Computed values

We ran transition-state theory on ωB97M-V//PBE0-D3(BJ) on the gas-phase reaction Mg(OtBu)2 + NH3 → Mg(NH2)(OtBu) + tBuOH (remark: not checked against measurements; the saddle lies below the separated products; the reactants first form a complex; the barrier from the reactants' complex may be much higher) and found that its log10 of the rate per molecule in s⁻¹ under 100 Pa of the co-reactant (200 °C) is 3.1, its log10 of the rate per molecule in s⁻¹ under 100 Pa of the co-reactant (300 °C) is 4.2 and its log10 of the rate per molecule in s⁻¹ under 100 Pa of the co-reactant (400 °C) is 5.0.